crystal; system; theory; remark; ¹⁷O quadrupole coupling constant (C_Q) [MHz]
amorphous InGaZnO4 of low density (5.24 g/cm³); "O atom (bonded to 1 In, 1 Ga and 1 Zn; 3.53 Å from the defect) at an O vacancy holding two H (charge +2; as one H on metal and a hydroxyl; the missing O was bonded to 2 Ga and 2 Zn; nearest metals Ga at 1.8 Å, Ga at 1.9 Å, Zn at 2.6 Å, Zn at 3.4 Å and Zn at 3.6 Å)"; LAK on r2SCAN geometries; "such values missed their lab check; a learned potential made the glass; includes a lasting rearrangement of the glass"; 3.97